DFT results

trigonal SrSb₂O₆(101̄1)/cubic BaF₂(110) heterointerface; r2SCAN+rVV10 with HSE06 band edges; valence offset (film less substrate) 1.37 eV; conduction offset (film less substrate) -2.60 eV
orthorhombic ZrGeTe₄(010)/sulvanite-type Cu₃VSe₄(110) heterointerface; r2SCAN+rVV10 with HSE06 band edges; valence offset (film less substrate) 0.452 eV; conduction offset (film less substrate) -0.607 eV
cubic PbSe(100)/tetragonal Ca₄Sb₂O(001) heterointerface; r2SCAN+rVV10 with HSE06 band edges; valence offset (film less substrate) -0.145 eV; conduction offset (film less substrate) -1.20 eV
orthorhombic Ba₃P₄(010)/hexagonal MoTe₂(0001) heterointerface; r2SCAN+rVV10 with HSE06 band edges; valence offset (film less substrate) 0.611 eV; conduction offset (film less substrate) 0.472 eV